First-principles data

We ran rev-vdW-DF2 on the cyclo[CH(O)CHCH2CHCHCH] surface species on rhodium (211) and found that its shortest O–Rh bond length between adsorbate and surface is 1.98 Å, its shortest C–Rh bond length between adsorbate and surface is 2.09 Å, its O–C bond length in the adsorbate is 1.41 Å and its maximum C-C bond length within the adsorbate is 1.53 Å.